At the r2SCAN+rVV10 level, a K_i center in In3AlAs4 (space group P-43m) (an ordered alloy) shows a potassium Bader net charge at a total defect charge of +1 of 0.62 e.